DFT results

crystal, case, functional, remark, "pseudocubic lattice parameter, shortest axis [Å]", intermediate pseudocubic lattice constant [Å], longest pseudocubic lattice parameter [Å]
tetragonal P42/nmc ZrO2 with Ge substituting 9.38% of the cations, "unstressed, disorder represented by a single Zr29Ge3O64 quasirandom cell", HSE06, not checked against measurements, 5.052, 5.058, 5.230